{"compound": "GaAlAs2 (P-4m2) containing 1.4×10²¹ Se atoms/cm³ in place of 6.25% of the As atoms", "system": "ordered alloy, periodic array of neutral dopants, at the undoped r2SCAN lattice, no spin-orbit coupling", "method": "LAK on r2SCAN geometries", "remark": "not checked against measurements", "doped-to-undoped band velocity ratio at the Fermi surface, corrected for supercell band folding": 0.97, "unfolded spectral weight at the Fermi wave vector kF [%]": 95, "Se band character at EF [%]": 4.5, "wavefunction weight of the undoped band on the replaced atom at kF [%]": 2.5}
{"compound": "dissociation of adsorbed SiCl4 into adsorbed SiCl3 and Cl on the Si/Ti-terminated Ti5Si3(0001) surface", "method": "r2SCAN+rVV10//rev-vdW-DF2", "remark": "the same calculation in rev-vdW-DF2 missed its lab check; run without spin, with rev-vdW-DF2's change with spin added; the program warned about an electronic state; the barrier may be too low, as DFT didn't follow the whole path", "reaction barrier measured from the adsorbed reactant [eV]": 0.03, "transition-state level on the energy profile, with the gas-phase reactant as zero [eV]": -2.28}
{"compound": "reaction Co(Me-amd)2* → Co(CH3NC(CH3)NCH2)(Me-amd)* + H* on Co/Si-terminated CoSi(100) precovered with 10.2 H per nm²", "system": "1.56 nm² cell, Me-amd: N,N'-dimethylacetamidinate", "method": "harmonic transition-state theory on RPBE//rev-vdW-DF2", "remark": "the barrier may be far too high, as the path may not begin at the reactant's lowest pose; any barrier to entering the layer is left out; may be too fast, as any rise to the separated fragments isn't counted", "log10 of the reactive sticking coefficient at 300 °C, neglecting site blocking by the layer": -25.6}
{"compound": "HfO2", "space_group": "Pca21", "system": "N on O's site next to Sc on Hf's site, charge +1, spin 1/2, on the O site with 3 Hf at a mean 2.10 Å, about C1 symmetry", "method": "DD-PBE0 on HSE06 geometries", "remark": "the electron may be partly the host's own", "total net spin on hafnium atoms [electrons]": 0.01, "total net spin on nitrogen atoms [electrons]": 0.77, "total net spin on oxygen atoms [electrons]": 0.22, "total net spin on scandium atoms [electrons]": 0.00}
{"compound": "the reaction AlI3* → AlI2* + I* on Al/Ir-terminated IrAl(110) precovered with 7.8 Cl per nm²", "system": "1.02 nm² cell", "method": "harmonic transition-state theory on rev-vdW-DF2", "remark": "this method missed its lab check on clean surfaces' barriers; the layer rearranges into a higher form than its reference, and a lower one may exist; the barrier may be too high, as the path starts above the reactants' lowest state; the saddle is mainly another motion than the bond's breaking; may be too fast, as any rise to the separated fragments isn't counted", "log10 of the forward rate coefficient in s⁻¹ at 200 °C": 7.5, "log10 of the forward rate coefficient in s⁻¹ at 300 °C": 8.4, "log10 of the forward rate coefficient in s⁻¹ at 400 °C": 9.0}
{"compound": "splitting of the SiH2-Si bond by NH2O⁻ at a (100)-type edge atom of a water-solvated ten-atom silicon cage with dangling bonds saturated by hydrogen", "system": "3 further explicit waters, etchant at 1 mol/L, associative path", "method": "ωB97M-V/C-PCM//B3LYP-D4", "remark": "this method missed its lab check; the change with temperature is unreliable", "log₁₀(k_TST/s⁻¹) per bond (80 °C, [etchant] = 1 M)": 4.7}
{"compound": "a-Ga-Zn-O (cation ratio Ga:Zn = 5:1)", "system": "Ga atom (bonded to 4 O; to 5 O without the defect; 2.26 Å from the defect) at an O vacancy holding two H (charge +2; as one H on metal and a hydroxyl; the missing O was bonded to 3 Ga; nearest metals Ga at 1.6 Å, Ga at 2.6 Å, Ga at 3.0 Å, Ga at 3.3 Å and Ga at 3.3 Å)", "method": "LAK on r2SCAN geometries", "remark": "such values missed their lab check; a learned potential made the glass; the sign means little, as η is near 1", "⁷¹Ga quadrupole coupling constant (C_Q) [MHz]": -23.8}
{"compound": "cubic diamond (carbon)", "system": "zinc interstitial defect", "method": "r2SCAN with HSE06 band edges", "remark": "a lower state may be missing", "maximum stable charge state, q_max [e]": 2}
{"compound": "nickel", "space_group": "Fm-3m, cubic", "system": "diffusion of interstitial helium, path: the lowest for long-range travel", "method": "RPBE", "remark": "this method missed its lab check", "ΔVm (> 0 if the migration barrier rises under compression) [Å^3]": -0.2, "lowest slope of migration energy vs. tensile biaxial strain in the (111) plane among hop orientations [meV/%]": -8, "highest slope of migration energy vs. tensile biaxial strain in the (111) plane among hop orientations [meV/%]": 15, "smallest signed change in migration barrier per unit tensile strain over all orientations, uniaxial stress along [100] [meV/%]": 0, "maximum strain derivative of the migration barrier over orientations, uniaxial stress along [100] (tensile strain positive) [meV/%]": 3}
{"compound": "the reaction Ru(C2H5)Cp(CO)2* → RuCp(CO)2* + C2H5* on Ru(0001) precovered with 7.5 NH per nm²", "system": "1.59 nm² cell", "method": "rev-vdW-DF2", "remark": "this method missed its lab check on clean surfaces' barriers; the layer has a lower arrangement that the search missed", "reaction barrier measured from the adsorbed reactant [eV]": 1.07}
{"compound": "iridium", "space_group": "Fm-3m, cubic", "system": "cleavage fracture on a (111) plane decorated with Sc_Ir substitutional defects, 3.91 Sc per nm² or 1 per 4 primitive cells of the plane, neutral cell, cut between atomic planes 2.22 Å apart", "method": "r²SCAN", "remark": "not checked against measurements", "change in work of separation per Sc solute atom vs. the undoped crystal, without surface relaxation [eV]": 0.07, "maximum traction under rigid separation [GPa]": 40.3, "relative change in cohesive strength (peak traction) vs. the pure crystal [%]": -5.2}
{"compound": "alpha-aluminum oxide", "space_group": "R-3c, rhombohedral", "system": "fluorine-for-oxygen substitution next to a nitrogen-for-oxygen substitution, charge +1, spin 1/2, about C1 symmetry, nucleus: F with 3 Al at 1.89 to 2.16 Å, part of the defect, 2.66 Å from the atom with the most spin", "method": "HSE06", "remark": "in a test radical the isotropic part was over 25% off the all-electron value", "principal value of A(¹⁹F) with the smallest magnitude [MHz]": -6.48, "¹⁹F hyperfine A-tensor eigenvalue with the second-largest absolute value [MHz]": -15.1, "¹⁹F principal hyperfine coupling constant (largest in magnitude) [MHz]": -15.3, "core contribution to the ¹⁹F Fermi-contact hyperfine coupling [MHz]": 0.23}
{"compound": "WSi2", "space_group": "I4/mmm", "system": "Ca migration by the vacancy mechanism, on Si's site, paired with a vacancy of Si", "method": "r²SCAN", "Bader charge of Ca in the lowest-energy configuration [e]": 1.11, "magnetic moment of Ca in the lowest-energy state [μ_B]": 0.06, "relaxation volume Ω_rel of the lowest-energy state [Å^3]": 8.9, "shortest Ca–W interatomic distance in the most stable configuration [Å]": 2.59, "shortest Ca–Si interatomic distance in the most stable configuration [Å]": 2.65}
{"compound": "Sb atom inserted into amorphous Ru72B28", "system": "relaxed from the largest voids, mean over sites", "method": "r²SCAN", "remark": "not checked against measurements; a learned potential made the glass; other atoms move most in some hops", "E_sol at the TS of the minimum-barrier hop (vs. bulk Sb) [eV]": 3.08}
{"compound": "C2H4 on the fluorinated rutile SnO2(110) surface carrying 4.7 terminal and 4.7 bridging F atoms per nm²", "system": "coverage 0.78 per nm², intact", "method": "r2SCAN+rVV10", "remark": "not checked against measurements; depends on the slab's thickness", "electronic adsorption energy ΔE_ads, exothermic negative [eV]": -0.43}
{"compound": "monoclinic ZrO2", "space_group": "P21/c", "system": "C on O's site next to C on O's site, charge -1, spin 1/2, on the O site with 4 Zr at a mean 2.21 Å and the O site with 3 Zr at a mean 2.09 Å, about C1 symmetry, nucleus: Zr with 6 O at 2.11 to 2.21 Å and 1 C at 2.41 Å, 2.95 Å from the atom with the most spin", "method": "DD-PBE0 on HSE06 geometries", "remark": "hardly checked against measurements for such a metal; this charge is never the stable one; the orbital term is left out, and may be large; the isotropic part lacks core polarization", "Zr-91 spin-dipolar hyperfine constant A_dip (A∥ = A_iso + 2A_dip) [MHz]": -6.27}
{"compound": "single H substituting for one O in amorphous Sn–Zn oxide of composition Sn:Zn = 1:2", "system": "mean over sites", "method": "HISS", "remark": "a learned potential made the glass; not checked against measurements; leaves out levels buried in the valence band, so may be too shallow; some of its traps are shallow in r2SCAN, and may ionise in a larger cell", "occupied Kohn–Sham defect level relative to the CBM, q = -1 [eV]": -1.60}
{"compound": "amorphous HfO2/amorphous In3GaZn2O8 heterostructure", "system": "O atom (bonded to 4 Hf at 2.07 to 2.78 Å; 4.7 Å from the defect's centre; 4.0 Å into the amorphous HfO2 from the interface) at an O vacancy (charge +2; 0.4 Å into the amorphous HfO2 from the interface) in a stack", "method": "HSE06 ΔSCF", "remark": "atoms' shifts narrowly missed their lab check; one small model of the interface; includes a wider rearrangement of the stack; atoms move off their sites", "oxygen 1s binding energy minus its average over the interior of the amorphous HfO2 lacking the defect [eV]": 0.46}
{"compound": "amorphous TiO2", "system": "reaction Ti-O + HCl → Ti-Cl + H-O of one molecule with one Ti-O bond, at one 1.92 Å bond picked as typical, with the attacked Ti bonded to 6 O, and the leaving O to 3 Ti at angles of 102° and 160° to the bond, before the molecule comes", "method": "r2SCAN+rVV10", "remark": "a learned potential made the glass", "net Bader charge of the titanium atom under attack [e]": 2.32, "Bader charge on the leaving O atom [e]": -1.20}
{"compound": "amorphous oxide with a metal composition of In:Ga:Zn = 1:4:1", "system": "Ga atom (bonded to 4 O at 1.82 to 1.89 Å), defect-free, quenched sample 8", "method": "LAK on r2SCAN geometries", "remark": "such values missed their lab check; a learned potential made the glass", "⁷¹Ga quadrupole coupling constant (C_Q) [MHz]": 20.4}
{"compound": "vacant O site in amorphous Ga2O3", "system": "Fermi level at the conduction band minimum, against ½O2", "method": "DD-PBE0", "remark": "a learned potential made the glass; not checked against measurements", "SD of E_form over sites (charge state +2) [eV]": 0.67}
{"compound": "RhCl(PF3)2 adsorbed on Rh(211) precovered with 7.9 CH3 per nm²", "system": "1.78 nm² cell", "method": "rev-vdW-DF2", "remark": "the layer rearranges into a higher form than its reference, and a lower one may exist; a pose with a barely broken bond is lower; an adsorbed state may be short-lived; the search may have missed a lower arrangement of the layer", "shortest Rh_ads–Rh_surf distance [Å]": 2.64, "minimum adsorbate–surface Cl–Rh distance [Å]": 2.46, "minimum adsorbate–surface P–Rh distance [Å]": 2.17, "Rh-Cl bond length of the adsorbed species [Å]": 2.40, "maximum Rh–P bond distance in the adsorbate [Å]": 2.97, "maximum F–P bond distance in the adsorbate [Å]": 1.60}
{"compound": "single Fe adatom on bare CoSi2(111), ending in a Si-Co-Si trilayer", "method": "transition-state theory on RPBE with r2SCAN+rVV10's prefactor", "remark": "the same calculation in r2SCAN+rVV10 missed its lab check on barriers", "k_hop per path along the easiest direction (T = 25 °C) [s⁻¹]": 2e-16, "k_hop per path along the easiest direction (T = 100 °C) [s⁻¹]": 1.1e-10, "k_hop per path along the easiest direction (T = 250 °C) [s⁻¹]": 0.00042, "k_hop per path along the easiest direction (T = 400 °C) [s⁻¹]": 1.8}
{"compound": "bilayer of H-WSeTe (Se-W-Te from the bottom) on H-WSeTe (Te-W-Se from the bottom) midway between AbA BaB and AbA CbC stacking", "system": "sites lettered from the bottom, anions in capitals", "method": "r2SCAN+rVV10", "remark": "not checked against measurements", "stacking energy relative to AbA BaB [meV per unit cell]": 21.64, "interlayer spacing d (between the facing atomic planes) [Å]": 3.334}